amorphous InGaZnO4, O atom (neighbours Ga at 1.84 Å (which has 4 O), Ga at 1.87 Å (3 O), Zn at 1.94 Å (5 O); 3.18 Å from the defect) at an O vacancy holding one H (charge 0; as H on metal; the missing O was bonded to 1 Ga and 3 Zn; nearest metals Zn at 1.7 Å, Zn at 1.9 Å, Ga at 2.1 Å, Zn at 2.2 Å and In at 3.4 Å) | HSE06 on r2SCAN geometries (remark: not checked against measurements; a learned potential made the glass; it may ionize in a larger cell; this form is never the stable one in HSE06) | isotropic ¹⁷O hyperfine coupling -40.2 MHz | principal ¹⁷O hyperfine value (smallest in size) -27.7 MHz | principal ¹⁷O hyperfine value (middle in size) -28.2 MHz | principal ¹⁷O hyperfine value (largest in size) -64.7 MHz